Simulation summary

Calculations on a pair made of sulfur incorporated on the oxygen sublattice and nitrogen incorporated on the oxygen sublattice (S_{O}–N_{O}) in monoclinic hafnium oxide with HSE06 (remark: N_O–S_O(+5) may not be converged; a level of N_O–S_O may be missing) yield a total spin moment for q = +5 of 0 μB. With HSE06, we obtain for a pair made of beryllium incorporated on the silicon sublattice and aluminum incorporated on the silicon sublattice (Be_{Si}–Al_{Si}) in 4H-silicon carbide (remark: another spin is within 0.1 eV) a total spin moment for q = 0 of 1 μB and a total spin moment for q = -1 of 2 μB.